Calculated properties

r2SCAN-D4//ωB97X-D3(BJ) gives the gas-phase dissociative electron attachment e⁻ + Si(O)Me → SiO + CH3⁻ (remark: not checked against measurements) a thermochemical reaction threshold ΔE(0 K) of 1.23 eV.
RPBE//r2SCAN+rVV10 gives the removal of one surface atom as SiH2(g) on silicon (111) surface, initially bare with a (2×2) adatom and rest-atom structure, with 2.6 × 10¹⁴ H atoms/cm² adsorbed (A = 1.53 nm² per surface cell) (remark: not checked against measurements; a rebuilt layer, which a real surface needn't reach; an upper bound) a lowest-energy removal cost among the sites examined, any ligands taken off the surface of 4.81 eV.